Calculated properties

Q: What does LDA give for Rb2NaRhI4Br2 (C2/m)?
A: The volume is 33.7 Å³ per atom.

Q: What does WC give for InBN2 (P-4m2)?
A: The hole mass (harmonic mean over directions) is 0.289 m_e.

Q: What does r²SCAN give for In2GaAl3P6 (P-4m2)?
A: The density is 3.545 g/cm³, the mean distance to the nearest neighbour is 2.406 Å, the lattice constant a is 3.964 Å, the lattice constant c is 16.87 Å and the mean distance from the P site to its 4 nearest neighbours is 2.432 Å.

Task: estimate the OFR2 result for LaPtZn (P-6m2).
Answer: volume 21.9 Å³ per atom